DFT results

| formula | case | functional | remark | quadrupole coupling C_Q of ¹⁷O [MHz] |
|---|---|---|---|---|
| indium zinc oxide (amorphous, 2 In per 1 Zn) | O atom (bonded to 3 In and 1 Zn; 2.73 Å from the defect) at an O vacancy (charge +2; the missing O was bonded to 3 In; nearest metals In at 2.1 Å, In at 2.6 Å, In at 3.4 Å, In at 3.5 Å and In at 3.5 Å) | HSE06 on r2SCAN geometries | such values missed their lab check; a learned potential made the glass | -3.08 |